Calculated properties

HSE06-D3(BJ)//r2SCAN+rVV10 gives the reaction GeH3C4H9(g) → GeH2C4H9* + H* (dissociative adsorption) at the two atoms of one dimer (bare Ge and bare Ge) on hydrogen-passivated (2×1) reconstruction of the germanium (001) surface, outside the reaction site (2.56 nm² cell) (remark: r2SCAN+rVV10 missed its lab check on barriers) an activation barrier (from the adsorbed state) of 0.51 eV, a transition-state energy (relative to the separated reactants) of -0.23 eV, a reverse barrier of 1.94 eV and an overall barrier (largest rise from any state to a later one) of 0.51 eV. RPBE//r2SCAN+rVV10 gives the etch step (*O)3SiF + H2O(g) → (*O)2SiF(OH) + *OH (H2O breaking the Si-O back bond) on α-quartz SiO₂(101̄0) with a vicinal silanol density of 7.6 nm⁻² (1.31 nm² cell) (remark: r2SCAN+rVV10 missed its lab check on barriers) an activation barrier (from the adsorbed state) of 1.78 eV, a transition-state energy (relative to the separated reactants) of 1.42 eV and a reverse barrier of 1.37 eV. rev-vdW-DF2//r2SCAN+rVV10 gives the reaction H(g) + SiH2Cl* → SiH2* + HCl(g) (abstraction by a radical) at a surface C atom on otherwise H-covered diamond(111) (a neighbouring C bears H, 0.88 nm² cell) (remark: r2SCAN+rVV10 missed its lab check on barriers) an activation barrier (from the adsorbed state) of 0.31 eV, a transition-state energy (relative to the separated reactants) of 0.19 eV, a reverse barrier (from the adsorbed products) of 0.50 eV and an overall barrier (largest rise from any state to a later one, desorption included) of 0.31 eV. r2SCAN+rVV10 predicts that the reaction N-SiH2(NHtBu)* + H → N-SiH(NHtBu)* + H2 (hydrogen abstraction by a radical; following N-H* + SiH2(NHtBu)2 → N-SiH2(NHtBu)* + tBuNH2; the grafted Si is bonded to one NH of the surface) on β-Si₃N₄(0001) with NH₂ at 6.0 × 10¹⁴ cm⁻² and NH at 6.0 × 10¹⁴ cm⁻² (1.50 nm² cell) (remark: not checked against measurements) has an activation barrier (from the adsorbed state) of 0.05 eV, a transition-state energy (relative to the separated reactants) of -0.11 eV, a reverse barrier (from the adsorbed products) of 0.58 eV and an overall barrier (largest rise from any state to a later one, desorption included) of 0.05 eV. RPBE//r2SCAN+rVV10 gives the reaction Si-H* + MgCp2 → Si-C5H5* + MgH(C5H5) (ligand's swap with surface hydrogen) on Si(100)-(2×1), with one H on each dimer atom (1.18 nm² cell) (remark: not checked against measurements) an activation barrier (from the adsorbed state) of 1.90 eV, a transition-state energy (relative to the separated reactants) of 2.24 eV, a reverse barrier (from the adsorbed products) of 0.23 eV and an overall barrier (largest rise from any state to a later one, desorption included) of 2.24 eV.